Simulation summary

BaZnGa (P-6m2), Si substituting for Ga, 1 in 8 by DFT-r2SCAN => substitution energy -0.3 eV
Cu4C4N4Se3S (Cm) by DFT-r2SCAN => volume 19 Å³ per atom
AgInSn2 (P4/mmm, no. 123) by MACE-MPA-0 (machine-learned potential) (remark: without LO-TO splitting) => highest zone-center phonon 104 cm⁻¹
VPt (P4/mmm), (110) surface, 13.2 Å film by DFT-r2SCAN => mean distance to the nearest neighbour 2.636 Å, distance between the film's outermost nuclei 11.30 Å, shortest distance between two atoms 2.562 Å
Ti5Te4 (I4/m, no. 87) by OFR2 => density of states within about 0.4 eV of the Fermi level 0.816 states/eV per atom
Hf2CN4(11-20) slab (P-3m1, no. 164), 7.0-Å-thick slab by DFT-HSE06 => surface energy 1.4 J/m²
Y2NCl3 (Pbcn), S substituting for Cl (3-fold site), 1 in 12 by MACE-MPA-0 (machine-learned potential) => substitution energy 1.8 eV
Nb2AuC (Cmcm, no. 63) by DFT-r2SCAN => volume 15 Å³ per atom